Computed values

HfCdSiO₅ (space group C2/c, no. 15) / r2SCAN / oxygen 2p occupation number per atom: 5.1 / centroid of the occupied O 2p PDOS (E_VBM = 0): -2.21 eV
Mn₃Fe₂RhAs₃ (manganese iron rhodium arsenide) (space group Amm2, no. 38) / r2SCAN / manganese 3d occupation number per atom: 5.6 / centroid of the occupied Mn 3d PDOS (E_F = 0): -3.10 eV / iron 3d occupation number per atom: 7.0 / centroid of the occupied Fe 3d PDOS (E_F = 0): -2.18 eV / rhodium 4d occupation number per atom: 8.4 / centroid of the occupied Rh 4d PDOS (E_F = 0): -3.22 eV
LiTl2BiBr6 (space group P21/c) / r2SCAN+rVV10 / bromine 4p occupation number per atom: 5.4 / centroid of the occupied Br 4p PDOS (E_VBM = 0): -1.62 eV
BeAl2S4 (space group I-42m) / r2SCAN / aluminum 3p occupation number per atom: 1.6 / sulfur 3p occupation number per atom: 4.7 / centroid of the occupied S 3p PDOS (E_VBM = 0): -2.20 eV
intermetallic HfAgAu₂ (space group Fm-3m, no. 225) / r2SCAN / hafnium 5d occupation number per atom: 3.2 / centroid of the occupied Hf 5d PDOS (E_F = 0): -2.97 eV / silver 4d occupation number per atom: 9.8 / centroid of the occupied Ag 4d PDOS (E_F = 0): -4.88 eV / gold 5d occupation number per atom: 9.6 / centroid of the occupied Au 5d PDOS (E_F = 0): -5.16 eV
La₂PdN (lanthanum palladium nitride) (space group Cmcm, no. 63) / r2SCAN / nitrogen 2p occupation number per atom: 3.9 / centroid of the occupied N 2p PDOS (E_F = 0): -2.85 eV
EuCuO2 (space group R-3m) / r2SCAN+U / oxygen 2p occupation number per atom: 4.9 / centroid of the occupied O 2p PDOS (E_F = 0): -3.39 eV
intermetallic Y₃Cu₂Ag₃ (space group P-62m, no. 189) / r2SCAN / yttrium 4d occupation number per atom: 2.2 / centroid of the occupied Y 4d PDOS (E_F = 0): -2.11 eV / copper 3d occupation number per atom: 9.7 / centroid of the occupied Cu 3d PDOS (E_F = 0): -3.36 eV / silver 4d occupation number per atom: 9.8 / centroid of the occupied Ag 4d PDOS (E_F = 0): -5.15 eV
Y₃RuGa₃Si₂ (yttrium ruthenium gallium silicide) (space group P-62m, no. 189) / r2SCAN / yttrium 4d occupation number per atom: 2.1 / centroid of the occupied Y 4d PDOS (E_F = 0): -2.57 eV / ruthenium 4d occupation number per atom: 7.4 / centroid of the occupied Ru 4d PDOS (E_F = 0): -1.81 eV / gallium 4s occupation number per atom: 1.0 / centroid of the occupied Ga 4s PDOS (E_F = 0): -6.76 eV
intermetallic ScPt₆Ga (space group P4/mmm, no. 123) / r2SCAN / gallium 4p occupation number per atom: 2.1 / centroid of the occupied Ga 4p PDOS (E_F = 0): -5.00 eV
Fe₂Ba₂Ge₂N (space group C2/m, no. 12) / r2SCAN / barium 5p occupation number per atom: 6.0 / centroid of the occupied Ba 5p PDOS (E_F = 0): -13.49 eV / iron 3d occupation number per atom: 6.5 / centroid of the occupied Fe 3d PDOS (E_F = 0): -3.00 eV / germanium 4s occupation number per atom: 1.7 / centroid of the occupied Ge 4s PDOS (E_F = 0): -8.43 eV
C₃H₁₀ClN₃S (space group P-1, no. 2) / r2SCAN+rVV10 / sulfur 3p occupation number per atom: 4.4 / centroid of the occupied S 3p PDOS (E_VBM = 0): -1.61 eV / chlorine 3p occupation number per atom: 5.7 / centroid of the occupied Cl 3p PDOS (E_VBM = 0): -1.68 eV
C17H10AgF5N4O2 (space group P-1) / r2SCAN+rVV10 / nitrogen 2p occupation number per atom: 3.1 / centroid of the occupied N 2p PDOS (E_VBM = 0): -4.59 eV / hydrogen 1s occupation number per atom: 0.7 / centroid of the occupied H 1s PDOS (E_VBM = 0): -6.43 eV / fluorine 2p occupation number per atom: 5.0 / centroid of the occupied F 2p PDOS (E_VBM = 0): -6.75 eV
intermetallic Sc₂ZrZn (space group P4/mmm, no. 123) / r2SCAN / scandium 3d occupation number per atom: 1.9 / centroid of the occupied Sc 3d PDOS (E_F = 0): -1.21 eV / zirconium 4d occupation number per atom: 3.3 / centroid of the occupied Zr 4d PDOS (E_F = 0): -1.05 eV / zinc 3d occupation number per atom: 9.9 / centroid of the occupied Zn 3d PDOS (E_F = 0): -7.20 eV
intermetallic Au₂ZnSn (space group P2₁/m, no. 11) / r2SCAN / gold 5d occupation number per atom: 9.7 / centroid of the occupied Au 5d PDOS (E_F = 0): -4.92 eV / zinc 3d occupation number per atom: 10 / centroid of the occupied Zn 3d PDOS (E_F = 0): -7.73 eV / tin 5s occupation number per atom: 1.8 / centroid of the occupied Sn 5s PDOS (E_F = 0): -6.89 eV
La₃Pd₂Zn₂Si₄ (lanthanum palladium zinc silicide) (space group Immm, no. 71) / r2SCAN / lanthanum 5d occupation number per atom: 2.4 / centroid of the occupied La 5d PDOS (E_F = 0): -2.17 eV / lanthanum 4f occupation number per atom: 0.1 / centroid of the occupied La 4f PDOS (E_F = 0): -1.95 eV / palladium 4d occupation number per atom: 9.2 / centroid of the occupied Pd 4d PDOS (E_F = 0): -3.70 eV
intermetallic Sc₄Ir₅Al (space group P4/mmm, no. 123) / r2SCAN / scandium 3d occupation number per atom: 1.9 / centroid of the occupied Sc 3d PDOS (E_F = 0): -3.24 eV / iridium 5d occupation number per atom: 8.1 / centroid of the occupied Ir 5d PDOS (E_F = 0): -3.37 eV / aluminum 3p occupation number per atom: 2.2 / centroid of the occupied Al 3p PDOS (E_F = 0): -4.83 eV
N₂S₄O₂ (space group P-1, no. 2) / r2SCAN+rVV10 / nitrogen 2p occupation number per atom: 3.4 / centroid of the occupied N 2p PDOS (E_VBM = 0): -3.78 eV / sulfur 3p occupation number per atom: 3.0 / centroid of the occupied S 3p PDOS (E_VBM = 0): -4.03 eV / oxygen 2p occupation number per atom: 4.7 / centroid of the occupied O 2p PDOS (E_VBM = 0): -3.66 eV
PdPt₇Bi₂P₂ (palladium platinum bismuth phosphide) (space group I4/mmm, no. 139) / r2SCAN / palladium 4d occupation number per atom: 9.3 / centroid of the occupied Pd 4d PDOS (E_F = 0): -2.63 eV / platinum 5d occupation number per atom: 8.9 / centroid of the occupied Pt 5d PDOS (E_F = 0): -3.53 eV / bismuth 6s occupation number per atom: 1.9 / centroid of the occupied Bi 6s PDOS (E_F = 0): -11.02 eV
Hf₄CoGe (hafnium cobalt germanide) (space group I422, no. 97) / r2SCAN / germanium 4p occupation number per atom: 3.2 / centroid of the occupied Ge 4p PDOS (E_F = 0): -3.38 eV
N (space group R-3c, no. 167) / r2SCAN+rVV10 / nitrogen 2p occupation number per atom: 3.0 / centroid of the occupied N 2p PDOS (E_VBM = 0): -1.58 eV
intermetallic Co₃Rh₂Ga₈ (space group Cmmm, no. 65) / r2SCAN / cobalt 3d occupation number per atom: 8.0 / centroid of the occupied Co 3d PDOS (E_F = 0): -1.46 eV / rhodium 4d occupation number per atom: 8.4 / centroid of the occupied Rh 4d PDOS (E_F = 0): -2.76 eV / gallium 4s occupation number per atom: 1.0 / centroid of the occupied Ga 4s PDOS (E_F = 0): -6.97 eV
intermetallic FeRh₂ (space group Cm, no. 8) / r2SCAN / iron 3d occupation number per atom: 6.5 / centroid of the occupied Fe 3d PDOS (E_F = 0): -3.29 eV / rhodium 4d occupation number per atom: 8.3 / centroid of the occupied Rh 4d PDOS (E_F = 0): -2.99 eV
NaCoInF₆ (sodium cobalt indium fluoride) (space group P-31c, no. 163) / r2SCAN+U / fluorine 2p occupation number per atom: 5.6 / centroid of the occupied F 2p PDOS (E_VBM = 0): -3.57 eV
intermetallic TiTcRhSn (space group F-43m, no. 216) / r2SCAN / titanium 3d occupation number per atom: 2.7 / centroid of the occupied Ti 3d PDOS (E_F = 0): -2.75 eV / technetium 4d occupation number per atom: 6.5 / centroid of the occupied Tc 4d PDOS (E_F = 0): -2.39 eV / rhodium 4d occupation number per atom: 8.4 / centroid of the occupied Rh 4d PDOS (E_F = 0): -3.63 eV
SrGd2F8 (space group C2/m) / r2SCAN / gadolinium 5d occupation number per atom: 0.9 / centroid of the occupied Gd 5d PDOS (E_VBM = 0): -2.54 eV / gadolinium 4f occupation number per atom: 7.1 / centroid of the occupied Gd 4f PDOS (E_VBM = 0): -0.71 eV / fluorine 2p occupation number per atom: 5.6 / centroid of the occupied F 2p PDOS (E_VBM = 0): -1.69 eV
intermetallic Ba₅MgAg₄ (space group P4/mmm, no. 123) / r2SCAN / barium 5p occupation number per atom: 6.0 / centroid of the occupied Ba 5p PDOS (E_F = 0): -14.37 eV / silver 4d occupation number per atom: 9.9 / centroid of the occupied Ag 4d PDOS (E_F = 0): -4.87 eV
ZnSnS₂O₈ (space group R-3, no. 148) / r2SCAN / zinc 3d occupation number per atom: 10 / centroid of the occupied Zn 3d PDOS (E_VBM = 0): -3.76 eV / tin 5s occupation number per atom: 2.0 / centroid of the occupied Sn 5s PDOS (E_VBM = 0): -3.36 eV / tin 5p occupation number per atom: 0.8 / centroid of the occupied Sn 5p PDOS (E_VBM = 0): -3.67 eV
intermetallic Hf₃Co₆Ga₂ (space group Im-3m, no. 229) / r2SCAN / hafnium 5d occupation number per atom: 3.1 / centroid of the occupied Hf 5d PDOS (E_F = 0): -2.49 eV / cobalt 3d occupation number per atom: 7.8 / centroid of the occupied Co 3d PDOS (E_F = 0): -2.40 eV / gallium 4s occupation number per atom: 1.2 / centroid of the occupied Ga 4s PDOS (E_F = 0): -7.67 eV
Ni₄Y₂GeSi₃ (space group P-4m2, no. 115) / r2SCAN / germanium 4p occupation number per atom: 3.0 / centroid of the occupied Ge 4p PDOS (E_F = 0): -4.12 eV / silicon 3p occupation number per atom: 3.1 / centroid of the occupied Si 3p PDOS (E_F = 0): -3.57 eV
Mn2Ru3Al (space group Cmmm) / r2SCAN / manganese 3d occupation number per atom: 5.5 / centroid of the occupied Mn 3d PDOS (E_F = 0): -2.79 eV / ruthenium 4d occupation number per atom: 7.5 / centroid of the occupied Ru 4d PDOS (E_F = 0): -2.52 eV / aluminum 3p occupation number per atom: 2.2 / centroid of the occupied Al 3p PDOS (E_F = 0): -3.54 eV
intermetallic Sr₂Au₃Al (space group Pmm2, no. 25) / r2SCAN / gold 5d occupation number per atom: 9.8 / centroid of the occupied Au 5d PDOS (E_F = 0): -4.73 eV / aluminum 3p occupation number per atom: 2.6 / centroid of the occupied Al 3p PDOS (E_F = 0): -2.36 eV